* HfCrSi (Pnma): r2SCAN total magnetic moment per atom 0.0 Bohr magnetons per atom
* Ag<sub>2</sub>CdSiSe<sub>4</sub> (I-42m): r²SCANh total magnetic moment per atom 0.0 Bohr magnetons per atom
* ZrIn (P4/mmm): r²SCAN+rVV10 total magnetic moment per atom 0.0 Bohr magnetons per atom
* MoIr<sub>2</sub> (Pnma): r2SCAN total magnetic moment per atom 0.0 Bohr magnetons per atom